Calculated properties

formula & system & functional & remark & result \\
\hline
Al-doped 3C-SiC (F-43m) with 3.7% of the Si sites substituted (1.8×10²¹ cm⁻³) & periodic array of neutral dopants, at the undoped r2SCAN lattice, no spin-orbit coupling & DFT-r2SCAN & the same calculation in HSE06 missed its lab check & optical hole mass with EF shifted rigidly in the undoped host bands to give the same hole count 0.715 m₀; unscreened plasmon energy of the undoped host at matched hole density in the rigid-band approximation (RBA) 1.86 eV \\
Al-doped SiGe (F-43m, 8.7×10²⁰ cm⁻³, 3.7% of Ge sites substituted) & ordered alloy, periodic array of neutral dopants, at the undoped r2SCAN lattice, no spin-orbit coupling & LAK on r2SCAN geometries & the same calculation in HSE06 missed its lab check & optical hole mass with EF shifted rigidly in the undoped host bands to give the same hole count 0.342 m₀; unscreened plasmon energy of the undoped host at matched hole density in the rigid-band approximation (RBA) 1.87 eV \\
crystalline Si₃Ge (P-4m2) with 2.5×10²⁰ cm⁻³ of As impurities at 2.08% Ge-site occupancy & ordered alloy, periodic array of neutral dopants, at the undoped r2SCAN lattice, no spin-orbit coupling & LAK on r2SCAN geometries & the same calculation in HSE06 missed its lab check; the sampled k-points may miss some valleys & m*_opt (undoped host + jellium, same electron concentration) 0.450 m₀; unscreened plasma energy ħω_p of the undoped host at the same electron density in jellium 0.877 eV \\
2H-MoS2 (P63/mmc) with P on 6.25% of the S sites (2.3×10²¹ cm⁻³) & bulk layered crystal, periodic array of neutral dopants, at the undoped r2SCAN+rVV10 lattice, no spin-orbit coupling & LAK on r2SCAN+rVV10 geometries & the same calculation in HSE06 missed its lab check & optical hole mass with EF shifted rigidly in the undoped host bands to give the same hole count 0.968 m₀; unscreened plasmon energy of the undoped host at matched hole density in the rigid-band approximation (RBA) 1.81 eV \\
c-Si (Fd-3m) at a substitutional Tl doping level of 7.7×10²⁰ cm⁻³ (atomic fraction 1.56%) & periodic array of neutral dopants, at the undoped r2SCAN lattice, no spin-orbit coupling & TASK on r2SCAN geometries & the same calculation in HSE06 missed its lab check & optical hole mass with EF shifted rigidly in the undoped host bands to give the same hole count 0.332 m₀; unscreened plasmon energy of the undoped host at matched hole density in the rigid-band approximation (RBA) 1.79 eV \\
P-doped SiGe (F-43m, 6.25% of Ge sites substituted, 1.5×10²¹ cm⁻³) & ordered alloy, periodic array of neutral dopants, at the undoped r2SCAN lattice, no spin-orbit coupling & DFT-r2SCAN & the same calculation in HSE06 missed its lab check; the sampled k-points may miss some valleys & m*_opt (undoped host + jellium, same electron concentration) 0.392 m₀; unscreened plasma energy ħω_p of the undoped host at the same electron density in jellium 2.27 eV \\
SiGe (F-43m) with P on 6.25% of the Si sites (1.5×10²¹ cm⁻³) & ordered alloy, periodic array of neutral dopants, at the undoped r2SCAN lattice, no spin-orbit coupling & LAK on r2SCAN geometries & the same calculation in HSE06 missed its lab check & electron optical mass (pristine host, rigid-band model, same carrier concentration) 0.406 m₀; unscreened plasmon energy of the undoped host at matched electron density in the rigid-band approximation (RBA) 2.23 eV \\
2H-MoTe2 (P63/mmc) with Nb on 3.12% of the Mo sites (4.1×10²⁰ cm⁻³) & bulk layered crystal, periodic array of neutral dopants, at the undoped r2SCAN+rVV10 lattice, no spin-orbit coupling & r2SCAN on r2SCAN+rVV10 geometries & the same calculation in HSE06 missed its lab check; the sampled k-points may miss some valleys & optical mass m_opt with the acceptors replaced by host atoms and jellium at the same hole count 1.33 m₀; ħω_p (unscreened, undoped host with jellium background, equal hole density) 0.647 eV \\
Te-doped 3C-SiC (F-43m) with 6.25% of the Si sites substituted (3.0×10²¹ cm⁻³) & periodic array of neutral dopants, at the undoped r2SCAN lattice, no spin-orbit coupling & DFT-r2SCAN & the same calculation in HSE06 missed its lab check & electron optical mass (pristine host, rigid-band model, same carrier concentration) 0.464 m₀; unscreened plasmon energy of the undoped host at matched electron density in the rigid-band approximation (RBA) 4.24 eV \\
Si₃Ge (space group P-4m2) with 12.5% of the Ge atoms replaced by Sb (1.5×10²¹ cm⁻³) & ordered alloy, periodic array of neutral dopants, at the undoped r2SCAN lattice, no spin-orbit coupling & TASK on r2SCAN geometries & the same calculation in HSE06 missed its lab check & electron optical mass (pristine host, rigid-band model, same carrier concentration) 0.453 m₀; unscreened plasmon energy of the undoped host at matched electron density in the rigid-band approximation (RBA) 2.14 eV \\
Bi-doped 3C-SiC (F-43m) with 3.12% of the Si sites substituted (1.5×10²¹ cm⁻³) & periodic array of neutral dopants, at the undoped r2SCAN lattice, no spin-orbit coupling & LAK on r2SCAN geometries & the same calculation in HSE06 missed its lab check & electron optical mass (pristine host, rigid-band model, same carrier concentration) 0.379 m₀; unscreened plasmon energy of the undoped host at matched electron density in the rigid-band approximation (RBA) 2.34 eV \\
Sb-doped 3C-SiC (F-43m) with 3.7% of the Si sites substituted (1.8×10²¹ cm⁻³) & periodic array of neutral dopants, at the undoped r2SCAN lattice, no spin-orbit coupling & LAK on r2SCAN geometries & the same calculation in HSE06 missed its lab check & electron optical mass (pristine host, rigid-band model, same carrier concentration) 0.388 m₀; unscreened plasmon energy of the undoped host at matched electron density in the rigid-band approximation (RBA) 2.52 eV \\
2H-MoTe₂ (P63/mmc) with 12.5% of the Mo atoms replaced by Nb (1.6×10²¹ cm⁻³) & bulk layered crystal, periodic array of neutral dopants, at the undoped r2SCAN+rVV10 lattice, no spin-orbit coupling & HSE06 on r2SCAN+rVV10 geometries & this method missed its lab check & optical hole mass with EF shifted rigidly in the undoped host bands to give the same hole count 1.29 m₀; unscreened plasmon energy of the undoped host at matched hole density in the rigid-band approximation (RBA) 1.31 eV \\
2H-WS₂ (P63/mmc) with 6.25% of the S atoms replaced by Br (2.3×10²¹ cm⁻³) & bulk layered crystal, periodic array of neutral dopants, at the undoped r2SCAN+rVV10 lattice, no spin-orbit coupling & HSE06 on r2SCAN+rVV10 geometries & this method missed its lab check & electron optical mass (pristine host, rigid-band model, same carrier concentration) 0.595 m₀; unscreened plasmon energy of the undoped host at matched electron density in the rigid-band approximation (RBA) 2.31 eV \\
4H-SiC (P63mc) doped with 3.8×10²⁰ cm⁻³ P (0.781% of the C sublattice) & periodic array of neutral dopants, site beside 4 Si (quasi-cubic), at the undoped r2SCAN lattice, site symmetry 3m, no spin-orbit coupling & TASK on r2SCAN geometries & the same calculation in HSE06 missed its lab check; another form is close in energy, and other methods may prefer it & electron optical mass (pristine host, rigid-band model, same carrier concentration) 0.391 m₀; unscreened plasmon energy of the undoped host at matched electron density in the rigid-band approximation (RBA) 1.15 eV \\
Mo-site-doped 2H-MoSe₂ (P63/mmc) with an atomic ratio Re/(Mo + Re) of 2% (3.2×10²⁰ cm⁻³) & bulk layered crystal, periodic array of neutral dopants, at the undoped r2SCAN+rVV10 lattice, no spin-orbit coupling & LAK on r2SCAN+rVV10 geometries & the same calculation in HSE06 missed its lab check & electron optical mass (pristine host, rigid-band model, same carrier concentration) 0.641 m₀; unscreened plasmon energy of the undoped host at matched electron density in the rigid-band approximation (RBA) 0.833 eV \\